SCAN gives monoclinic HfSi₂O₆ (space group C2, #5) an electron effective mass of 0.53 m_e.
DFT-LDA predicts that tetragonal TiAl₂ (space group I4/mmm, #139) has a DOS at E_F of 0.472 states/eV per atom and an average band velocity magnitude at E_F of 5.389 10⁵ m/s.
r2SCAN meta-GGA predicts that monoclinic ZrTi₆PtSi₈ (space group Pm, #6) (uniaxial strain ε = +1.5% along [001]) has a unit-cell parameter a of 5.004 Å, a unit-cell parameter b of 3.663 Å, a lattice parameter c of 13.31 Å, a density of 5.432 g/cm3, an average nearest-neighbor distance of 2.486 Å and a shortest Si nearest-neighbour distance of 2.396 Å.
HSE06 hybrid DFT gives an atomically thin sheet of Ge₂S₃Se (remark: doubtful: the step to a band edge, which was taken from another method's bands, may not hold here) a calculated minimum direct band gap of 1.056 eV.
MS2 predicts that Si4C3Ge (space group Pmm2) has a density of electronic states g(E) within roughly 0.2 eV on either side of the Fermi level of 0.108 states/eV per atom.
DFT (PBE) gives orthorhombic AuPtCd₂Pb₂ (space group F222, #22) an atomic volume of 23.4 Å^3/atom.
rev-vdW-DF2 predicts that trigonal WMoSe₃Te (space group P3m1, #156) ((0001) plane strained biaxially by +0.8%) (remark: without LO-TO splitting) has a highest optical phonon frequency at Γ of 334 cm⁻¹.
DFT (PBE) gives cubic ScF₃ (space group Pm3̄m, #221) a ν_VRH of 0.301, a longitudinal sound speed in the polycrystalline material of 7.562 km/s, a transverse elastic wave velocity in the polycrystal of 4.031 km/s and a Debye temperature from elastic wave velocities of 524.0 K.
DFT (PBEsol) predicts that rhombohedral ScGaO₃ (space group R3̄, #148) (25% unlike-species pairs, R3̄ ordering) has a density of 5.076 g/cm3 and an average nearest-neighbor distance of 1.969 Å.
PET-MAD-S 1.6+D3(BJ) (machine-learned potential) predicts that InGaSe2 (space group P3m1) (+1.5% uniaxial strain along [11-20]) has an atomic volume of 26.9 Å^3/atom.
MACE-MPA-0 (machine-learned potential) predicts that TaNbCN (space group Cm) (-1.2% uniaxial strain along [010]) has an atomic volume of 11.0 Å^3/atom.
DFT (PBEsol) predicts that rhombohedral Mo₆FeSe₈ (space group R3̄, #148) has a calculated E_gap of 0.00 eV.
SevenNet-0 (machine-learned potential) gives tetragonal RhNiCu (space group I4mm, #107) a lowest q = 0 optical phonon frequency ν_opt (minus sign if imaginary) of 131.9 cm⁻¹.
DFT (PBE) gives rhombohedral YSc₂In₂N₅ (space group R3m, #160) (uniaxial strain ε = -0.75% along [112̄0]) an orientationally averaged effective hole mass (harmonic average) of 0.416 m_e.
PET-OMAD-S (machine-learned potential) predicts that orthorhombic MgCd₂SSe₂ (space group Imm2, #44) has an isotropic shear modulus μ (Hill approximation) of 14.51 GPa and an E_Hill of 39.80 GPa.
rev-vdW-DF2 predicts that rhombohedral NiSnS₃ (space group R3m, #160) has an atomic volume of 18.5 Å^3/atom.
optB86b-vdW predicts that an atomically thin sheet of HfTiS₄ has an ionization energy of 6.24 eV.
PET-MAD-S 1.6 (machine-learned potential) predicts that monoclinic NbMoN₂ (space group Cm, #8) has an incompressibility of 288 GPa.
HSE06@PBE gives an atomically thin sheet of MoO₃ (under an in-plane biaxial strain of +1.5%) a calculated minimum direct band gap of 4.420 eV.
DFT (PBE) predicts that rhombohedral In₂GaAlO₆ (space group R3, #146) has an atomic volume of 11.2 Å^3/atom.
BLYP predicts that CrCdTe2 (space group R3m) (on the lattice of CrMnTe2) has a density of electronic states g(E) within roughly 0.2 eV on either side of the Fermi level of 0.525 states/eV per atom, an average band velocity magnitude at E_F of 3.317 10⁵ m/s, a spin polarization near E_F of 100 % and a maximum atom-resolved spin moment of 4.082 μB.
DFT (PBEsol) predicts that rutile GeO₂ (uniaxially strained by +1.6% along [100], zero transverse strain) has an orientationally averaged effective hole mass (harmonic average) of 1.370 m_e, a strain energy per atom of 1.895 meV atom⁻¹ and a uniaxial stress σ (positive in tension) of 4.588 GPa.
PET-OMAD-S+D3(BJ) (machine-learned potential) predicts that Al2TeSe (space group R3m) has a lowest q = 0 optical phonon frequency ν_opt (minus sign if imaginary) of 35.67 cm⁻¹.
SevenNet-0 (machine-learned potential) gives ZrTiMo4N6 (space group P-3m1) a formation energy of -0.77 eV/atom.